* NbMnFeSn (space group F-43m): HISS bulk modulus B0 234 GPa